DFT results

Task: estimate the PET-OMat-S (machine-learned potential) result for monoclinic TaNbAs2Se2 (#15).
Answer: G_VRH 56.90 GPa, Hill-averaged Young's modulus 145.1 GPa, frequency of the highest optical mode at Γ in the computed cell 286.4 cm⁻¹, polycrystalline Poisson's ratio ν (Hill average) 0.275, longitudinal sound velocity vl (polycrystalline) 4.659 km s⁻¹ and isotropic aggregate VS 2.597 km s⁻¹

Q: What does rev-vdW-DF2 give for In3GaS4 (Cm)?
A: The G_VRH is 16.53 GPa, the Hill-averaged Young's modulus is 41.91 GPa, the frequency of the highest optical mode at Γ in the computed cell is 318.2 cm⁻¹, the formation energy referenced to the R-3m phases of GaS and InS is 16.23 meV atom⁻¹ and the polycrystalline Poisson's ratio ν (Hill average) is 0.268.

Q: What does MACE-MPA-0 (machine-learned potential) give for tetragonal ZnCdSn2As4 (#82)?
A: The G_VRH is 18.96 GPa, the Hill-averaged Young's modulus is 50.93 GPa, the frequency of the highest optical mode at Γ in the computed cell is 217.1 cm⁻¹, the formation energy referenced to the I-42d phases of CdSnAs2 and ZnSnAs2 is 4.667 meV atom⁻¹, the polycrystalline Poisson's ratio ν (Hill average) is 0.343 and the longitudinal sound velocity vl (polycrystalline) is 3.854 km s⁻¹.

Task: estimate the PET-OMat-S (machine-learned potential) result for orthorhombic Mn2Rh3Ge (#65).
Answer: G_VRH 67.96 GPa, Hill-averaged Young's modulus 179.5 GPa, polycrystalline Poisson's ratio ν (Hill average) 0.321, longitudinal sound velocity vl (polycrystalline) 5.177 km s⁻¹, isotropic aggregate VS 2.661 km s⁻¹ and ΘD (elastic) 366.7 K

Q: What does PET-OMAD-S (machine-learned potential) give for monoclinic Ag3Cu4 (#8)?
A: The G_VRH is 36.34 GPa, the Hill-averaged Young's modulus is 99.99 GPa, the polycrystalline Poisson's ratio ν (Hill average) is 0.376, the longitudinal sound velocity vl (polycrystalline) is 4.266 km s⁻¹, the isotropic aggregate VS is 1.903 km s⁻¹ and the ΘD (elastic) is 267.4 K.

Q: What does PET-OMAD-S (machine-learned potential) give for monoclinic Pt2ZnAu (#15)?
A: The G_VRH is 37.97 GPa, the Hill-averaged Young's modulus is 107.1 GPa, the frequency of the highest optical mode at Γ in the computed cell is 179.2 cm⁻¹, the formation energy referenced to the Pmmn phases of PtZn and PtAu is -7.782 meV atom⁻¹, the polycrystalline Poisson's ratio ν (Hill average) is 0.411 and the longitudinal sound velocity vl (polycrystalline) is 3.736 km s⁻¹.

Q: What does SevenNet-0 (machine-learned potential) give for tetragonal ScTi2Co3 (#123)?
A: The G_VRH is 28.30 GPa, the Hill-averaged Young's modulus is 79.61 GPa, the C11 is 185.6 GPa, the C12 is 118.5 GPa, the C13 is 125.5 GPa and the C33 is 166.7 GPa.

Task: estimate the PET-OMat-S (machine-learned potential) result for Zr3TiFe2As3 (Amm2).
Answer: G_VRH 75.26 GPa, Hill-averaged Young's modulus 191.6 GPa, frequency of the highest optical mode at Γ in the computed cell 313.9 cm⁻¹, formation energy referenced to the Amm2 phases of Ti4Fe2As3 and Zr4Fe2As3 -58.15 meV atom⁻¹, polycrystalline Poisson's ratio ν (Hill average) 0.273 and longitudinal sound velocity vl (polycrystalline) 5.720 km s⁻¹

Q: What does EAM (force field) give for tetragonal Fe4Pd4Ni5 (#87)?
A: The G_VRH is 43.40 GPa, the Hill-averaged Young's modulus is 118.8 GPa, the C11 is 184.2 GPa, the C12 is 124.3 GPa, the C13 is 140.5 GPa and the C33 is 175.7 GPa.

Q: What does PET-OMat-S (machine-learned potential) give for monoclinic HgMgZn2Te4 (#6)?
A: The G_VRH is 16.82 GPa, the Hill-averaged Young's modulus is 43.87 GPa, the frequency of the highest optical mode at Γ in the computed cell is 247.4 cm⁻¹, the formation energy referenced to the Pmm2 phases of HgZn3Te4 and HgMg3Te4 is 4.586 meV atom⁻¹, the polycrystalline Poisson's ratio ν (Hill average) is 0.304 and the longitudinal sound velocity vl (polycrystalline) is 3.285 km s⁻¹.

Q: What does PET-OMAD-S (machine-learned potential) give for monoclinic Hf2RuSi2 (#12)?
A: The G_VRH is 91.61 GPa, the Hill-averaged Young's modulus is 232.1 GPa, the polycrystalline Poisson's ratio ν (Hill average) is 0.267, the longitudinal sound velocity vl (polycrystalline) is 5.225 km s⁻¹, the isotropic aggregate VS is 2.947 km s⁻¹ and the ΘD (elastic) is 385.8 K.

Q: What does PET-MAD-S 1.6 (machine-learned potential) give for rhombohedral Sc4AgZn2Al (#166)?
A: The G_VRH is 42.86 GPa, the Hill-averaged Young's modulus is 107.7 GPa, the C11 is 144.4 GPa, the C12 is 45.06 GPa, the C13 is 31.36 GPa and the C33 is 159.2 GPa.